DFT results

| Formula | Symmetry | Case | Functional | Remark | Result |
|---|---|---|---|---|---|
| P diffusion along the Σ5 (210)[001] symmetric tilt grain boundary in fcc Cu | - | - | RPBE | the same calculation in r2SCAN missed its lab check | energy barrier for migration along [001] of the pair formed by P on a Cu site and a Cu vacancy 0.72 eV; energy barrier for migration along [1-20] of the pair formed by P on a Cu site and a Cu vacancy 0.96 eV; migration energy of the P interstitial or interstitialcy along [001] 0.67 eV; migration energy of the P interstitial or interstitialcy along [1-20] 1.09 eV |
| amorphous SrTiO3 with one added Al atom | - | q = +3, mean over supercells | DD-PBE0 on r²SCAN geometries | not checked against measurements; a learned potential made the glass; a lower path may be missing | migration energy barrier to a distance of 10 Å, referenced to the lowest site 2.81 eV |
| tungsten mononitride (WN) | Pm-3m | fluorine hopping between interstitial positions, at rest F takes a site of N and pushes that atom out, under 1 bar each of HF and H2, as if the solution stayed dilute and no compound formed | RPBE + harmonic transition-state theory on rescaled r²SCAN geometries and vibrations | not checked against measurements; the lowest interstitial has a host atom off its site, which may take a high barrier to reach; in the undisturbed crystal it would dissolve less, bind to vacancies much more strongly and perhaps move faster; a lower path may have been missed; reaching this path from the most stable site may cost more | common logarithm of the permeability coefficient in atoms per metre per second at 100 °C -71.1; common logarithm of the permeability coefficient in atoms per metre per second at 400 °C -31.6; common logarithm of the permeability coefficient in atoms per metre per second at 800 °C -13.3 |
| amorphous HfSiO4 | - | reaction Hf-O + H2 → Hf-H + H-O of one molecule with one Hf-O bond, at one 2.1 Å bond picked for a low transition state, with the attacked Hf bonded to 5 O, and the leaving O to 3 Hf at angles of 97° and 108° to the bond | r²SCAN on r²SCAN+rVV10 geometries | barely checked against measurements; a learned potential made the glass; probably about 0.2 eV too low, to judge by coupled cluster on molecules; the search is unsure in glasses with a metal; the attacked bond doesn't fully break | ΔE‡ (relative to the separated gas molecule and glass) 1.06 eV; barrier to reaction from the molecule's energetically most favourable state beside the bond 1.01 eV |
| a-In2O3 | - | H atom (of a hydroxyl; nearest O at 0.970 and 2.29 Å; its O has In at 2.23 Å (which has 6 O), In at 2.32 Å (6 O), In at 2.33 Å (6 O)) at interstitial H (charge +1; as a hydroxyl; nearest metals In at 2.5 Å, In at 2.6 Å, In at 2.7 Å, In at 2.8 Å and In at 3.0 Å) | LAK on r²SCAN geometries | such values missed their lab check, which had only other elements; a learned potential made the glass | ²H quadrupole coupling constant C_Q 0.290 MHz; EFG tensor asymmetry 0.03 |
| an O vacancy with added 2 F near the interface of amorphous Al2O3 on amorphous InGaZnO4 | - | 0.7 Å into the amorphous InGaZnO4 from interface 2 | HSE06 | one site in one model; not checked against measurements | total energy gain from adding 2 free F atoms, charge state +1 throughout 9.97 eV; total energy gain from adding 2 free F atoms, charge state 0 throughout 10.50 eV |
| Pt adatoms on Pt(111) | - | A = 1.29 nm² | optB88-vdW//rev-vdW-DF2 | not checked against measurements | ΔEf per adsorbate at 0.8 nm^-2 vs. Pt(s), mean 1.11 eV; ΔEf per adsorbate at 14.8 nm^-2 vs. Pt(s), mean 0.03 eV; ΔEf per adsorbate at 16.3 nm^-2 vs. Pt(s), mean 0.02 eV |
| [MgCl(H2O)5]+ in water | - | six-coordinate octahedral, total spin 0 | B3LYP-D4/C-PCM with 12 explicit outer waters | - | average first-shell Mg–Cl distance 2.549 Å; average Mg–O distance to the coordinated water molecules 2.092 Å; no. of H-bonds donated to outer H₂O 8; number of HOH···solute hydrogen bonds from the outer waters 3 |
| thermal ALD of Ru on Ru(0001) from Ru(chd)(CO)3, then O2, then CH3OH | - | doses: 10 Pa for 2 s then 100 Pa for 10 s then 100 Pa for 10 s, with 5 s purges, chd: 1,3-cyclohexadiene | a mean-field microkinetic model on RPBE//rev-vdW-DF2 (worse than guessing on published processes) | this model missed its lab check; the model has no sink for the precursor's carbon, so any that stays limits growth; unlimited, CVD-like growth from an endless supply of gas | net Ru loading per cycle at T = 200 °C 140 atoms/nm²; net Ru loading per cycle at T = 300 °C 2900 atoms/nm²; net Ru loading per cycle at T = 400 °C 16000 atoms/nm² |
| perovskite SrTiO3 with 1 Zn for Ti and 1 O vacancy in 8 formula units | - | lowest arrangement found, stress-free, space group P1, pseudocubic axes a ≤ b ≤ c | PBEsol | the same calculation in PBEsol on the r2SCAN+rVV10 structure missed its lab check | ion-clamped dielectric constant in the a direction 5.74; relative permittivity at optical frequencies for E ∥ b 5.81; ε^∞_cc 5.87 |
| baddeleyite-type hafnium oxide | - | point defect H(i), charge -1, atom: Hf with 1 H at 1.99 Å and 7 O at 2.05 to 2.31 Å, 2.0 Å from the defect | HSE06 ΔSCF on r²SCAN geometries | such values missed their lab check, which had only other elements; the frozen core may make Hf's shifts 10 to 20% too large | Hf 4f core-level binding energy shift from the defect-free crystal -0.56 eV |
| a-InGaZnO (In:Ga:Zn = 4:1:1) | - | Zn atom (neighbours O at 1.92, 2.07, 2.10 and 2.22 Å; H at 1.76 Å; nearest metal In at 2.78 Å; 1.64 Å from the defect) at an O vacancy holding one H (charge -1; as H on metal; the missing O was bonded to 3 In and 1 Zn; nearest metals Zn at 1.6 Å, In at 2.1 Å, In at 2.2 Å, In at 3.6 Å and In at 3.7 Å) | r2SCAN | not checked against measurements; a learned potential made the glass; it may ionize in a larger cell; metals trap two of the electrons, and in HSE06 such forms are almost never as stable as charge +1; includes a lasting rearrangement of the glass; without the cell's charged background, about 0.2 eV higher per unit of positive charge; with the core hole its sign may differ | Zn 1s binding energy shift without final-state effects, relative to the Zn average in the defect-free film 0.83 eV; defect-induced initial-state shift in the Zn 1s binding energy of the same atom 0.31 eV |
| an isolated pair of neutral Sn and Ta atoms | - | lowest electronic state found, relative to the separate atoms | scalar-relativistic Hartree-Fock | not checked against measurements; lacks spin-orbit coupling, which matters here | pair interaction energy at an interatomic distance of 1.1 Å 185.2 eV; pair interaction energy at an interatomic distance of 1.2 Å 123.0 eV; pair interaction energy at an interatomic distance of 1.3 Å 82.30 eV; pair interaction energy at an interatomic distance of 1.4 Å 55.44 eV; pair interaction energy at an interatomic distance of 1.5 Å 37.61 eV; pair interaction energy at an interatomic distance of 1.6 Å 25.73 eV |
| H/Si(110) (H-capped everywhere but the reacting site) | - | band of the bend of SiH bonded to three Si (6 modes per cell) at the reacting site before the step SiH2Cl* → SiH* + HCl(g) (at two bonded surface atoms (Si-SiH2Cl and Si-H)), simulation cell of 1.3 nm² | rev-vdW-DF2 | not checked against measurements | out-of-plane IR intensity per cell 3.3 km/mol |
| gaseous Fe(acac)⁻ | - | anion of: (acetylacetonato)iron | ωB97M-V//ωB97X-D3(BJ) | - | spin degeneracy of the electronic ground state 5 |
| the reaction C2H4* → 2 CH2* on Si-terminated Mo5Si3(110) | - | - | harmonic transition-state theory on rev-vdW-DF2 | this method missed its lab check on barriers | log10(k1/s⁻¹), forward step, T = 200 °C -1.8; log10(k1/s⁻¹), forward step, T = 300 °C 0.8; log10(k1/s⁻¹), forward step, T = 400 °C 2.6; log10 of the reverse rate constant in s⁻¹ at 300 °C, per site at unit coverages 3.3; log10 of the probability of reaction per surface impingement from the gas at 300 °C -3.8 |
| midpoint of the γ-line for 1/6[11-2] slip on (111) in a disordered fcc Au0.917In0.083 solid solution | - | segregation not included | PBEsol on r²SCAN geometries | not checked against measurements | E_GSF 60.4 mJ/m² |
| shorted thin-film capacitor of wurtzite-structured Al0.75Sc0.25N(0001) with Ta-terminated TaN(111) as top and bottom electrodes | - | ferroelectric: 8 cation layers, single domain, ordering: zigzag minority-cation chains, electrodes: rock-salt TaN strained to the ferroelectric, interfaces: abrupt | LDA on r²SCAN+rVV10 geometries | not checked against measurements; an electrode reconstructed | Ez in the film (+z along the out-of-plane polarization) 1.1 MV/cm |
| regular network Al-O bond near the interface of a-InGa3Zn2O8 with an a-Al2O3 overlayer | - | 0.1 Å into the amorphous InGa3Zn2O8 from interface 1, total charge 0, reaction: among the atoms of Al-O + H2, a step that breaks In-O and H-H and forms In-H, Zn-O and O-H | HSE06 + transition-state theory with a kT/h prefactor | one path at one site in one model; a more direct path may be much lower; not checked against measurements | log10 of the ZPE-corrected forward rate constant in s⁻¹ at 125 °C 1.9; log10 of the ZPE-corrected forward rate constant in s⁻¹ at 400 °C 6.6 |
| Al3Nb | I4/mmm | Nb on Al's site paired with one Al vacancy, D022 structure | r2SCAN | not checked against measurements; uses lower magnetic states in which it wasn't relaxed | binding energy (energy cost of separating the pair) for Al vacancy and Nb on Al's site 0.39 eV |
| gas-phase reaction Al(OtBu)3 + H2O → Al(OH)(OtBu)2 + tBuOH | - | - | transition-state theory on ωB97M(2)//PBE0-D3(BJ) | not checked against measurements; the saddle lies below the separated products; the reactants first form a complex; the barrier from the reactants' complex may be much higher | log10 of the effective first-order rate constant in s⁻¹ for 100 Pa of coreactant at 400 °C 6.7 |
| a-InGaZnO (In:Ga:Zn = 10:1:1) | - | In atom (bonded to 6 O at 2.12 to 2.33 Å), defect-free, melt-quenched sample 3 | r2SCAN | such values missed their lab check, which had only other elements; a learned potential made the glass | quadrupole coupling constant C_Q of ¹¹⁵In 158 MHz; EFG tensor asymmetry 0.58 |
| gas-phase CF3⁺ formation via e⁻ + Te(CF3)Cl → TeCl + CF3⁺ + 2e⁻ | - | - | PBE0-D3(BJ)//ωB97X-D3(BJ) | not checked against measurements | 0 K thermochemical threshold energy 11.06 eV |
| CsCl-type RhAl(110)–Cl–CsCl-type RhAl(110) junction with 8 Cl atoms per nm² | - | bottom-up layer sequence, 0° between close-packed rows | PBEsol | the same calculation in r2SCAN missed its lab check; an idealized interface | work of separation for the easiest cleavage plane 0.32 J/m² |